- Rb$_2$GeH$_5$F (space group I4mm): PBEsol (remark: doubtful: two programs disagree under PBEsol; without LO-TO splitting) top zone-centre optical mode 1692 cm^-1
- ScGe$_2$SbTe$_5$ (space group P3m1): optPBE-vdW electron band mass 0.24 m_e
- HFeOSe (space group Pm), -3% biaxial strain in the (010) plane: PBEsol cell volume per atom 12.1 Å³ per atom
- hexagonal close-packed titanium, +6.75% shear strain between [0001] and [11-20]: PET-OMat-S (machine-learned potential) strain energy 10.25 meV per atom, τ 2.670 GPa
- Ti6Ge2Si (space group P-62m): r²SCAN unit-cell edge length a 6.885 Å, c lattice constant 3.518 Å, D$_{calc}$ 5.295 g/cc, average nearest-neighbor distance 2.596 Å
- LiTaPtZn (space group F-43m): N12 lowest optical phonon frequency at Γ (imaginary shown as negative) 161.9 cm^-1, Δn (n$_e$ − n$_o$) 0.000
- BaCaAl$_4$Se$_4$Te$_4$ (space group C222): PBEsol hole eff. mass (directional harmonic avg.) 0.604 m_e
- Cu$_2$Zn$_3$Ga$_3$ (space group R32), on the lattice of Ag2Zn3Ga3: r²SCAN calculated energy band gap 0.00 eV